DFT results

- antifluorite K2O [Fm-3m]: PBE bulk elastic modulus 34 GPa
- Li5AgO2S [P4/mmm]: PBEsol bulk elastic modulus 57 GPa
- RbAlSiO4 [P63]: SevenNet-l3i5 (machine-learned potential) bulk elastic modulus 62 GPa
- SnSi2 [Imma], in the unit cell of GeSi2: PET-MAD-S 1.6 (machine-learned potential) bulk elastic modulus 130 GPa
- PbCdS2 [P4/mmm], on the lattice of SnCdS2: PBEsol bulk elastic modulus 85 GPa
- DyY [P-6m2]: PET-OMat-S (machine-learned potential) bulk elastic modulus 36 GPa
- LaIn3 [Pm-3m]: PBEsol bulk elastic modulus 59 GPa
- WMo3 [P2/m]: PET-OMat-S (machine-learned potential) bulk elastic modulus 259 GPa
- potassium hexahydridoplatinate(IV) [Fm-3m]: PBEsol bulk elastic modulus 18 GPa
- ZrHf5N6 [C2/m]: SevenNet-0 (machine-learned potential) bulk elastic modulus 275 GPa
- R8 elemental silicon [R-3]: GFN1-xTB (tight binding) bulk elastic modulus 72 GPa [experiment: bulk modulus 108 GPa (Si-XII (r8), pressure derivative fixed at 5, compression)]
- rock salt nickel monoxide: LDA (remark: doubtful) bulk elastic modulus 265 GPa [experiment: bulk modulus 191 GPa]
- In7GaP6As2 [Pm]: MACE-MPA-0+D3(BJ) (machine-learned potential) bulk elastic modulus 70 GPa
- K2TlIn [F-43m]: PBE+D3(BJ) bulk elastic modulus 16 GPa
- Si8C7Ge [Pm]: PET-OMat-S (machine-learned potential) bulk elastic modulus 177 GPa
- CaFeOS [Cmc21]: CHGNet 0.3.0 (machine-learned potential) (remark: doubtful: it relaxed to a cell whose proportions differ from the given one's by over 8%) bulk elastic modulus 60 GPa
- Al3PAsSb [P3m1]: PBE bulk elastic modulus 63 GPa
- Al3P2As [Imm2]: PBE bulk elastic modulus 76 GPa
- Ag2I3 [R-3c]: PBEsol bulk elastic modulus 35 GPa
- GaAlPSb [Pmm2]: PBE bulk elastic modulus 59 GPa
- rock salt lead monotelluride: PET-OMat-S (machine-learned potential) bulk elastic modulus 37 GPa [experiment: bulk modulus 41 GPa (rock-salt)]
- MnZn [Pm-3m]: MACE-MPA-0 (machine-learned potential) bulk elastic modulus 103 GPa
- Na2BaNBr [P4/mmm], on the lattice of Na2BaNI: PET-OMat-S (machine-learned potential) bulk elastic modulus 20 GPa
- Hg3S2Te [P3m1]: PET-OMAD-S (machine-learned potential) bulk elastic modulus 49 GPa
- La2VAlO6 [P4/mmm]: MACE-MPA-0 (machine-learned potential) bulk elastic modulus 183 GPa
- manganese gallium oxide [Fd-3m]: SevenNet-l3i5 (machine-learned potential) (remark: not the ground state) bulk elastic modulus 166 GPa
- Ti4Si3Ge [P2/m]: PBE bulk elastic modulus 126 GPa
- Au [Fm-3m]: r2SCAN bulk elastic modulus 155 GPa [experiment: bulk modulus 173.2 GPa (300 K)]
- Pb2SnHgTe4 [P4/mmm]: PET-MAD-S 1.6 (machine-learned potential) bulk elastic modulus 39 GPa
- ZrTiCN [P4/mmm]: PBEsol bulk elastic modulus 263 GPa
- Sc2GaN3 [I4/mmm], in the unit cell of Sc2AlN3: PET-MAD-S 1.6 (machine-learned potential) bulk elastic modulus 234 GPa
- Li2AgSn [Fm-3m]: rVV10 bulk elastic modulus 41 GPa